DFT results

AgS2 (#205), neutral silver antisite on the sulfur site, periodic cell with 24 atoms
functional: r²SCAN
mean radial shift ⟨Δr⟩ of the defect's first neighbours (negative if inward): 0.123 Å
greatest distance moved by any host atom: 0.207 Å

Zr6IrSb2 (P31m), neutral Sb vacancy, 27-atom cell
functional: r²SCAN
mean radial shift ⟨Δr⟩ of the defect's first neighbours (negative if inward): 0.012 Å
greatest distance moved by any host atom: 0.095 Å